HISS run on O vacancy in the near-interface region of crystalline monoclinic HfO2(001) on amorphous SiO2, 3.4 Å from interface 1 in a-SiO2, coordinated by 2 Si (remark: one site in one model; one charge is only metastable; the same calculation in HSE06 missed its lab check) finished: height of the 0/-1 charge-state transition level above the valence band maximum of monoclinic HfO2 = 6.71 eV, height of the 0/-2 charge-state transition level above the valence band maximum of monoclinic HfO2 = 6.62 eV, height of the -1/-2 charge-state transition level above the valence band maximum of monoclinic HfO2 = 6.52 eV